Simulation summary

Compound & Space group & Method & Remark & net spin moment [Bohr magnetons per atom] \\
\hline
BiCu3S4 & Pmn21 & r²SCAN & - & 0.00 \\
ZrV & Fd3̄m & r²SCAN & - & 0.00 \\
Ge₂Se₃ & R3̄m & r2SCAN+rVV10 & - & 0.00 \\
RbBaAg₂Te₄ & I4mm & r2SCAN+rVV10 & - & 0.00 \\
skutterudite CeRu₄P₁₂ & - & r²SCAN & the magnetic order is undecided & 0.00 \\
Ba₂CdAs₂ & Cmc2₁ & r2SCAN+rVV10 & - & 0.00 \\
Zn₂Co₃O₈ & P6₃mc & r²SCAN & the magnetic order is undecided & 0.23 \\
Sc₂GeTe & R3̄m & r²SCAN & - & 0.00 \\
TiTaAlC & P3̄m1 & r²SCAN & - & 0.00 \\
Ca₅Ni₃ & I4/mcm & r²SCAN & - & 0.00 \\
orthorhombic MgSiN2 & Pna21 & r²SCAN & - & 0.00 \\
Sr₂CeTaO₆ & C2/m & r2SCAN+U & the magnetic order is undecided & 0.10 \\
CsNa₂PrSb₂O₆ & P3̄ & r2SCAN+rVV10 & 4f moments left out & 0.00 \\
Nb3Co3C & Fd-3m & r²SCAN & - & 0.63 \\
NaSr2Ta3O9 & P-3m1 & r²SCAN & - & 0.00 \\
Co₃Si & P6₃/mmc & r²SCAN & - & 0.99 \\
SrMg2Sb2 & P-3m1 & r2SCAN+rVV10 & - & 0.00 \\
ZrNiSb & Pnma & DFT-LDA & - & 0.00 \\
CdAlSbS & R3m & r2SCAN+rVV10 & - & 0.00 \\
ZnNi₂O₄ & I4₁/a & GGA-PBEsol & the magnetic order is undecided & 0.29 \\
HoBr3 & C2/m & r2SCAN+rVV10 & 4f moments left out & 0.00 \\
Ti₄AlSb₂ & I4/mcm & r²SCAN & the magnetic order is undecided & 0.53 \\
ThCu2Sn & P63/mmc & r²SCAN & - & 0.00 \\
Li₃OCl & Pm3̄m & r²SCAN & - & 0.00 \\
Ni₂HfSi & Fm3̄m & r²SCAN & - & 0.00 \\
NaIO3 & R3m & r²SCAN & - & 0.00 \\
wurtzite ZnTe & P6₃mc & r²SCAN & - & 0.00 \\
W₄MoO₁₂ & C2/m & r²SCAN & - & 0.03 \\
Ca₃Pd₃Ga₈ & Immm & r²SCAN & - & 0.00 \\
LiBiGe₃Te₅ & R3m & r2SCAN+D4 & - & 0.00 \\
YPaO4 & I41/amd & r²SCAN & - & 0.00 \\
AgGe & I4/mmm & r²SCAN & - & 0.00 \\